Calculated properties

* In2Ga3P2As3 (space group Cm, #8): PBE+D3(BJ) formation energy referenced to the Imm2 phases of Ga5P2As3 and In5P2As3 14.03 meV atom⁻¹